Computed values

Crystal  Case  Method  Remark  Result
Mo-on-Mo(321) thermal ALD with a Mo(EtPh)2 dose ahead of each N2H4 dose  doses: 10 Pa for 2 s then 100 Pa for 10 s, with 5 s purges, PhEt: ethylbenzene  a mean-field microkinetic model on r2SCAN+rVV10//rev-vdW-DF2 (worse than guessing on published processes)  this model missed its lab check; every site acts as a step edge in the model; the precursor already loosens a ligand as it lands; the model has no sink for the precursor's carbon, so any that stays limits growth; saturation is unsure, as dense layers rebuild the surface; no growth of Mo, with solid MoC favoured; that may be false, as this functional puts deposition too far uphill  net GPC (Mo, 300 °C) 0.00 atoms/nm²; net GPC (Mo, 400 °C) 0.024 atoms/nm²
MoSi2 thermal ALD using MoOCl4 first, SiH4 second and H2 third, on the Mo/Si-terminated tetragonal MoSi2(110) substrate  doses: 10 Pa for 2 s then 100 Pa for 10 s then 100 Pa for 10 s, with 5 s purges  a mean-field microkinetic model on optB88-vdW//rev-vdW-DF2 (worse than guessing on published processes)  this model missed its lab check; some by-products' volatility is assumed; self-limited growth; the amount may depend on the film's assumed reach  net GPC (Mo, 400 °C) 2.4 atoms/nm²; net GPC (Si, 400 °C) 4.8 atoms/nm²